First-principles data

## bismuth triselenide (Bi2Se3) in R-3c, Ti dopant on a Bi site, sublattice concentration 1/12
HSE06 results
remark: doubtful
theoretical maximum gap around the Fermi energy: 1.148 eV
experimental value: undoped Bi2Se3 (tetradymite type, R-3m): band gap = 0.28 eV

## tungsten diboride (WB2) in R-3m
vdW-DF3-opt2 results
remark: doubtful: it includes the strain energy of another functional's geometry
formation energy: -0.34 eV atom⁻¹

## TaPt6Ga in P4/mmm, neutral Ta vacancy, 32-atom cell
PBEsol results
average DOS within approximately ±0.4 eV of the Fermi level: 0.517 states/eV per atom

## (11-20) Co2NiCu surface in P3m1, 6.2 Å thick film
r2SCAN results
work function Φ: 4.46 eV

## ordered Sc0.125In0.875N in C2/m, neutral Sc on the In site (site 3 of 4), supercell of 32 atoms
HSE06 results
theoretical maximum gap around the Fermi energy: 1.380 eV
theoretical E_gap (HOMO-LUMO): 1.380 eV

## Nb4Rh in R-3m, neutral Rh vacancy, supercell of 35 atoms
HSE12 results
average DOS within approximately ±0.4 eV of the Fermi level: 0.577 states/eV per atom

## PtNi2Al3 in Pmmm
HSE06 results
average DOS within approximately ±0.4 eV of the Fermi level: 0.299 states/eV per atom

## A15 niobium stannide, In dopant on a Sn site, sublattice concentration 1/8
PBEsol results
energy of substitution: 0.90 eV